Calculations on Cr₃GeC (Cmcm) (j: 0.45, double counting: fixed, bands: r2scan, kelvin: 600) with r2SCAN+DMFT at 600 K with J = 0.45 eV and a fixed double counting, paramagnetic yield a band gap of the paramagnetic state from DMFT of 0.0 eV, a DMFT quasiparticle mass enhancement m*/mb of 1.41 and a linear specific-heat coefficient γ (DMFT, per f.u.) of 20.6 mJ/(mol K²). Calculations on V₅Se₈ (C2/m) with PBEsol+DMFT at 600 K with a fixed double counting, paramagnetic yield a band gap of the paramagnetic state from DMFT of 0.0 eV, a largest unscreened (instantaneous) local moment along one axis within DMFT of 2.60 μB and a largest long-lived local moment along one axis in paramagnetic DMFT of 2.20 μB.